DFT results

Task: estimate the PET-MAD-S 1.6 (machine-learned potential) result for tetragonal GaV5Ge2 (space group No. 140) (remark: without LO-TO splitting).
Answer: highest phonon wavenumber at q = 0 (without LO–TO splitting) 359 1/cm

Task: estimate the WC result for orthorhombic Al2CoY (001) (space group No. 63) (10.5 Å thick film).
Answer: work function 3.78 eV

Task: estimate the DFT-HSE06 result for a V_Ge^{0} center in trigonal Al6CoGe2 (space group No. 157) (27-atom supercell).
Answer: near-Fermi-level density of states (DOS, window half-width ≈ 0.4 eV) 0.257 states/eV per atom

Task: estimate the DFT-PBEsol result for tetragonal CuMg4O5 (110) (space group No. 139) (6.3 Å thick film) (remark: doubtful).
Answer: γ_surf 0.95 J/m^2

Task: estimate the PBEsol+SOC result for S substituting for Si (site 2 of 2) in FeSi2 (space group Cmce) (1 in 16) (remark: doubtful: the moment doesn't fit the electron count, so bands are partly filled on this k-mesh).
Answer: total spin magnetic moment of the cell 1.406 μB, maximum site-projected spin moment 0.356 μB and highest atom-resolved orbital moment mL in absolute value 0.008 μB

Task: estimate the DFT-r2SCAN result for cubic Ga4As3Bi (space group No. 215).
Answer: V/N 24.9 A^3/atom

Task: estimate the r²SCAN+D3(BJ) result for the (100) surface of LaIrAl3 (space group I4mm) (10.7 Å film).
Answer: γ_surf 1.66 J/m^2

Task: estimate the DFT-r2SCAN result for monoclinic SnAgFrCl2F4 (space group No. 5).
Answer: bulk modulus B0 17 GPa

Q: What does DFT-PBEsol give for a neutral O vacancy (site 1 of 5) in Ba2VPO7 (space group Cm) (33-atom cell)?
A: The total spin magnetic moment of the cell is 2 μB and the maximum site-projected spin moment is 1.115 μB.

Task: estimate the DFT-PBEsol result for tetragonal Cu4As (110) (space group No. 87) (12.3 Å thick film).
Answer: near-Fermi-level density of states (DOS, window half-width ≈ 0.2 eV) 0.267 states/eV per atom

Q: What does DFT-r2SCAN give for a (100) thin film of Al2Hf3 (t ≈ 11 Å, outermost Al atoms replaced with In)?
A: The near-Fermi-level density of states (DOS, window half-width ≈ 0.2 eV) is 0.969 states/eV per atom.

Task: estimate the HSEsol result for orthorhombic Al2Sr3Si2 (010) (space group No. 71) (9.5 Å thick film) (remark: doubtful: it includes the strain energy of another functional's geometry).
Answer: γ_surf 0.90 J/m^2

Task: estimate the DFT-HSE06 result for an Y_In^{0} center in hexagonal In3CoY8 (space group No. 186) (24-atom supercell).
Answer: calculated energy gap between occupied and unoccupied states 0.036 eV

Q: What does HISS give for MgCd4Se2Te3 (space group Cm)?
A: The calculated smallest direct gap is 1.937 eV and the harmonic average of the effective mass of holes over crystal directions is 0.330 m_e.

Q: What does r²SCAN0 give for monoclinic HgCd5S3Te2Se (space group No. 8)?
A: The calculated energy band gap is 2.03 eV.

Q: What does SevenNet-l3i5 (machine-learned potential) give for a V_Se^{0} center (site 2 of 5) in trigonal TaHf4Se10 (space group No. 164) (relative to the pure elements, supercell of 45 atoms) (remark: doubtful: it includes the strain energy of another functional's geometry)?
A: The defect formation enthalpy ΔHf is 2.82 eV.

Q: What does DFT-r2SCAN give for a Cd_Ga center in cubic Ga3U (space group No. 221) (1/24 substitution)?
A: The near-Fermi-level density of states (DOS, window half-width ≈ 0.4 eV) is 0.464 states/eV per atom, the total spin magnetic moment of the cell is 0.000 μB and the maximum site-projected spin moment is 2.379 μB.

Q: What does PET-MAD-S 1.6+D3(BJ) (machine-learned potential) give for a Se_As center in trigonal Bi4As2S3 (space group No. 164) (1/8 substitution)?
A: The substitution energy E_sub is -0.84 eV.

Q: What does DFT-PBEsol give for a 2D form of Nb2TaHfS8?
A: The near-Fermi-level density of states (DOS, window half-width ≈ 0.4 eV) is 0.363 states/eV per atom.

Task: estimate the r²SCAN+rVV10 result for orthorhombic IrRu (001) (space group No. 51) (14.1 Å thick film) (remark: doubtful: it includes the strain energy of another functional's geometry).
Answer: γ_surf 3.31 J/m^2

Task: estimate the SCAN result for a V_Al^{0} center (site 5 of 6) in trigonal Al6RhIr3 (space group No. 156) (30-atom supercell).
Answer: near-Fermi-level density of states (DOS, window half-width ≈ 0.4 eV) 0.467 states/eV per atom

Task: estimate the r²SCAN+SOC result for HfPt6Ga (space group P4/mmm).
Answer: near-Fermi-level density of states (DOS, window half-width ≈ 0.4 eV) 0.468 states/eV per atom

Q: What does DFT-HSE06 give for a V_Au^{0} center in hexagonal Au3Mg2Ca3 (space group No. 193) (relative to the pure elements, supercell of 32 atoms) (remark: doubtful: it includes the strain energy of another functional's geometry)?
A: The defect formation enthalpy ΔHf is 1.55 eV.

Task: estimate the DFT-r2SCAN result for Fe substituting for V in Nb2VW (space group P4/mmm) (1 in 8) (remark: not the ground state; doubtful).
Answer: substitution energy E_sub 0.24 eV

Q: What does optB88-vdW give for a 2D form of monoclinic CdPb2O2Cl2 (space group No. 12) (2 monolayers)?
A: The electron effective mass m* is 0.47 m_e.

Q: What does PBEsol+DMFT give for orthorhombic In5Rh6Mn (space group No. 65)?
A: The largest lasting magnetic moment of any d shell in the paramagnetic regime is 4.141 μB and the largest instantaneous d-electron local moment is 4.221 μB.

Q: What does DFT (LDA) give for tetragonal Ga2Ti6N (space group No. 123)?
A: The near-Fermi-level density of states (DOS, window half-width ≈ 0.4 eV) is 1.094 states/eV per atom.

Q: What does LDA+U give for cubic NiCdCs2F6 (space group No. 225) (remark: not the ground state)?
A: The magnetic moment is 0.20 Bohr magnetons per atom.

Q: What does r²SCAN+rVV10 give for a V_F^{0} center (site 2 of 3) in monoclinic MoF5 (space group No. 15) (36-atom supercell)?
A: The calculated largest energy gap near the Fermi level is 3.028 eV and the calculated energy gap between occupied and unoccupied states is 0.032 eV.

Q: What does SevenNet-0 (machine-learned potential) give for orthorhombic PtVB (space group No. 63)?
A: The formation energy per atom is -0.64 eV atom⁻¹.

Q: What does MACE-MPA-0 (machine-learned potential) give for orthorhombic Co4Mg2AsP3 (space group No. 38)?
A: The bulk modulus B0 is 128 GPa.

Task: estimate the AM05 result for orthorhombic AlCu3Ti2 (010) (space group No. 65) (6.3 Å thick film).
Answer: magnetic moment 0.15 Bohr magnetons per atom